Calculated properties

With r2SCAN meta-GGA, we obtain for MoO3 [No. 5] an ε∞ of 5.62. In the lab, MoO3 (Pnma) shows an electronic permittivity of 5 (300 K, average over directions).